Calculated properties

Pt in Fm-3m, -0.8% biaxial strain in the (001) plane | PBEsol | density of electronic states g(E) within roughly 0.2 eV on either side of the Fermi level 1.763 states/eV per atom | mean carrier speed at the Fermi energy 4.333 10⁵ m/s | strain energy 1.702 meV/atom | average in-plane stress (tensile positive) -2.286 GPa
LaFeAl₂O₆ in I4̄2m | r²SCAN (remark: not the ground state) | magnetic moment 0.50 Bohr magnetons per atom
SnGe₂SiO₈ in Imm2, under an applied pressure of 8 GPa | r²SCAN | V/N 9.4 Å³ per atom
YbPbTe₂ in R3̄m | SevenNet-0 (machine-learned potential) | formation energy from the elements -1.03 eV/atom
MgSnS₂, 2D sheet, uniaxial strain of +1% parallel to the shortest primitive vector | HSE06@PBE (remark: doubtful) | electron affinity (EA) 4.39 eV
Ge₆SeTe₅ in Cm | PET-OMat-S (machine-learned potential) | V/N 27.7 Å³ per atom
ScGa2B3N6 in Cm | PBEsol | mean distance d_avg of the 4 nearest atoms from the B site 1.666 angstrom
AsNbO₄ in Pnna | PBE (remark: doubtful: it includes the strain energy of another functional's geometry) | formation energy from the elements -1.94 eV/atom